| crystal | symmetry | case | theory | result | lab value |
|---|---|---|---|---|---|
| hcp Lu | - | - | DFT (PBE) | E_f 0.0 eV/atom | - |
| SiO2: α-quartz with 2 O and 2 H added, structure e7dce9 | - | - | Our DFT code (PBEsol) | relative energy (starting structure = 0) 0.05 eV | - |
| As1 Be1 Ga1 I1 | #164 | - | HSE06+D3 | average volume per atom 24 Å^3/atom | - |
| ordered K0.5Li0.5O | #67 | - | HSE06 hybrid DFT | computed bandgap energy 5.4 eV | - |
| B2 C2 La1 Th1 | #10 | - | r2SCAN meta-GGA | magnetic moment per atom 0.0 μ_B/atom | - |
| BaSnN2 (barium tin nitride) | #122 | - | r2SCAN meta-GGA | magnetic moment per atom 0.0 μ_B/atom | - |
| Ca3Zr2Nb2N8 | C2 | - | DFT-LDA | E_f -1.6 eV/atom | - |
| Si: the Si(001) surface with 1 As, 2 B and 1 H added, structure 80254e | - | - | Our DFT code (PBEsol) | relative energy (starting structure = 0) -4.23 eV | - |
| PbCuAsS3 | Pmn21 | - | r2SCAN+rVV10 | computed bandgap energy 1.0 eV | band gap 1.33 eV (295 K) |
| YPtSi (yttrium platinum silicide) | #62 | - | r2SCAN meta-GGA | computed bandgap energy 0.0 eV | - |
| Al3Sc with 6% Re for Sc | - | - | Our DFT code (PBE) | antiphase boundary energy on the slip plane 279 mJ/m²; energy per unit area of an APB on the cross-slip plane 171 mJ/m²; solute-induced change in lattice parameter -1.31 % | - |
| Ba-Pd-Tl compound Ba3Pd2Tl | #164 | (10-10) surface | r2SCAN meta-GGA | workfunction 2.4 eV | - |
| NaTaN2 (sodium tantalum nitride) | #166 | (10-14) surface | r2SCAN meta-GGA | surface energy per unit area 0.9 J/m^2 | - |
| Gd-Pt-Pb compound GdPtPb | #189 | (10-10) surface | PET-MAD, on a structure that it relaxed and DFT didn't | C adsorption energy from a machine-learned potential (structure relaxed with the same potential) 2.89 eV; CH3 adsorption energy from relaxation with a machine-learned potential -0.15 eV; adsorption energy difference E_ads(C) − E_ads(CH3) from MLIP relaxations 3.05 eV | - |
| Zr-Zn-Al compound ZrZn2Al | #123 | - | r2SCAN meta-GGA | theoretical density 6.26 g cm⁻³; energy above the convex hull of competing phases -4 meV/atom; E_coh 3.49 eV/atom; electronic DOS g(EF) 0.30 per eV per atom | - |
| 2H-BP drift region with a thickness of 20 µm and a doping level of 4 × 10¹⁵ cm⁻³ | - | - | VASP (PBE) | VBR 505 V; ionization threshold energy of holes 3.14 eV | - |